First-principles data

- TaMn4Al3 (P4/mmm, #123), substitutional Zr on the Ta site (Zr_Ta), 1 in every 4 substituted: HISS DOS near EF (about ±0.4 eV) 0.313 states/eV per atom, degree of spin polarisation around EF -17.67 %, total magnetic moment per cell 50.75 μ_B, largest atomic spin magnetic moment 3.894 μ_B